The band of the O-H stretch of weakly hydrogen-bonded OH bonded to Si (one mode per cell) at the reacting site before the step O-H* + O-Ru(C5H5)* → (O)2Ru* + CpH (earlier: RuCp2 binds at O-H and loses Cp as CpH) on OH-terminated amorphous SiO2 (4.1 OH nm⁻²) (computational cell 1.5 nm² in area) was studied in r2SCAN+rVV10 (remark: such values missed their lab check in r2SCAN+rVV10; one small patch, and a learned potential made the glass; rough for a hydrogen-bonded group), where its anharmonic frequency (Morse estimate) equals 3577 1/cm.